Calculated properties

Formula & Space group & System & Method & Remark & Result \\
\hline
Nb6VPt & I4/mmm & - & PET-OMAD-S (machine-learned potential) & - & VRH shear modulus G 46.89 GPa; Young's modulus (Voigt–Reuss–Hill average) 128.9 GPa; C$_{11}$ 233.9 GPa; C$_{12}$ 145.3 GPa; C$_{13}$ 133.3 GPa; C$_{33}$ 247.6 GPa \\
CuNiSr$_2$ & - & (10-10) film, about 7 Å thick (on the ordered crystal's own axes), with Co for the outermost Cu & DFT-HSE06 & doubtful & density of states within about 0.2 eV of the Fermi energy 0.566 states/eV per atom; electron spin polarization in an energy window around E$_F$ 11.04 % \\
Zn$_4$KP$_3$ (11$\bar{2}$0) surface & #166 & 6.0 Å film & r²SCAN+rVV10 & - & electron affinity (EA) 3.65 eV \\
ZnHgMgS$_3$ & #5 & Au at the Hg position ($\mathrm{Au_{Hg}}$), 1 in 5 & GW (G₀W₀@r²SCAN) & - & theoretical largest gap near E$_F$ 0.990 eV \\
dititanium nitride (Ti$_2$N) & #162 & - & MACE-MPA-0 (machine-learned potential) & - & lowest zone-center optical phonon frequency (negative if imaginary) 158.1 cm^-1 \\
Ti2GaGe3 & Amm2 & neutral Ti vacancy (site 1 of 2), 54-atom cell & DFT-PBEsol & - & density of states within about 0.4 eV of the Fermi energy 0.391 states/eV per atom \\
ZnLa$_4$Mg & #123 & Sn at the Mg position ($\mathrm{Sn_{Mg}}$), 1 in 4 & BLYP & doubtful: it includes the strain energy of another functional's geometry & substitutional energy -0.98 eV \\
MoGeSi (100) surface & #129 & 8.5 Å film & DFT-HSE06 & - & density of states within about 0.2 eV of the Fermi energy 0.318 states/eV per atom \\
ZnCa$_5$O$_6$ & #12 & - & rigid-ion Morse (force field) & - & VRH shear modulus G 66.52 GPa; Young's modulus (Voigt–Reuss–Hill average) 169.1 GPa; Poisson's ratio (Hill) 0.271; isotropic aggregate V$_P$ 7.388 km s⁻¹; S-wave velocity of the polycrystalline material 4.141 km s⁻¹; Debye temperature from elastic constants 585.0 K \\
Pb$_2$NaLiBrCl$_5$ & #1 & - & DFT-HSE06 & - & enthalpy of formation -1.46 eV/atom \\
In$_2$NiPd$_9$ & #123 & Fe at the Pd position ($\mathrm{Fe_{Pd}}$) (site 3 of 4), 1 in 18 & TM & doubtful & electron spin polarization in an energy window around E$_F$ -25.04 %; net spin magnetization integrated over the cell 6.153 μ_B \\
Cu$_2$Fe$_2$Zr$_3$P$_4$ & #164 & Ta at the Zr position ($\mathrm{Ta_{Zr}}$) (next to 6 Cu and 6 P), 1 in 9 & DFT-PBEsol & - & density of states within about 0.4 eV of the Fermi energy 0.497 states/eV per atom \\